We ran transition-state theory on r2SCAN+rVV10 (no better than guessing on published processes) on the initial uptake of Si2H6 with no inhibitor on bare (100)-oriented Si substrate with p(2×2)-ordered buckled dimers vs. an a-Al2O3 substrate with 7.2 surface OH groups/nm² (precursor at 10 Pa) (remark: this method missed its lab check on sticking probabilities; first steps on ideal surfaces, not a film's selectivity; one patch of a glass that a learned potential made; the slab has a lower form; this approach missed its lab check on selectivity) and found that its log10 of the uptake rate on bare Si over that on Al2O3 (400 °C) is 6.1.